Computed values

zinc-blende silicon carbide, substitutional Co on the C site by DD-RSH-CAM (remark: a lower state may be missing; this method missed its lab check on levels) → emission FWHM at 300 K for hole capture in charge state +1 0.46 eV